[r2SCAN] orthorhombic AgAlZn in Pnma, #62: ρ_calc = 7.07 g cm⁻³, energy above the convex hull of competing phases = 30 meV per atom, atomization energy per atom = 2.65 eV atom⁻¹, density of states at the Fermi energy = 0.12 per eV per atom
[r2SCAN] hexagonal As4Rh6Tl in P-6m2, #187: volume = 16 Å^3/atom
[r2SCAN] cubic Ga3O12Sc5 in Ia-3d, #230: net magnetization = 0.0 Bohr magnetons per atom
[r²SCAN, from the optical spectrum] tetragonal As3Ca2Pd4 in I-4m2, #119: conduction-electron plasma energy = 3.46 eV
[r2SCAN] CaPO3F in C2/m: clamped-ion dielectric permittivity ε(∞) = 2.47, min. optical phonon freq. (Γ point) = 40 cm⁻¹, highest optical phonon frequency for q → 0 including the nonanalytic term = 1237 cm⁻¹
[r2SCAN] L12 Ga3Sc in Pm-3m, #221: net magnetization = 0.0 Bohr magnetons per atom
[HSE06] ilmenite LiNbO3: calculated band-gap energy = 5.5 eV; vs experiment: LiNbO3 (R3c): band gap = 4.0 eV (approximate value)
[r2SCAN] orthorhombic CaHN in Pnma, #62: calculated minimum direct band gap = 2.42 eV